{"compound": "Ag4Hg2Ge2PS7", "space_group": "Cm", "system": "far pair", "method": "OFR2", "remark": "doubtful: it includes the strain energy of another functional's geometry", "pair interaction energy (negative = attractive) [eV]": -0.014}